Computed values

Formula & Symmetry & System & Functional & Remark & Result \\
\hline
tetragonal Cr3MnGa2 & No. 99 & - & DFT-PBEsol & - & electronic density of states near the Fermi level (within about 0.4 eV) 0.793 states/eV per atom \\
hexagonal Sc2CS & No. 194 & As dopant on a S site (AsS), 1 in 8 & DFT-PBEsol & - & electronic density of states near the Fermi level (within about 0.4 eV) 0.168 states/eV per atom \\
cubic Sr2ZrAlO6 & No. 225 & Ti dopant on a Zr site (TiZr), 1 in 4 & DFT-HSE06 & doubtful: the cells may be in different spin or electronic states, so their differences needn't come from the stated change & electronic density of states near the Fermi level (within about 0.4 eV) 0.228 states/eV per atom \\
CaNi4O8 & R-3m & As substituting for Ni (site 1 of 2), 1 in 8 & DFT-PBEsol & doubtful: the moment doesn't fit the electron count, so bands are partly filled on this k-mesh & electronic density of states near the Fermi level (within about 0.4 eV) 0.398 states/eV per atom; near-E_F spin polarization 38.28 %; M_tot per cell 4.806 Bohr magnetons; maximum site-projected spin moment 1.404 Bohr magnetons \\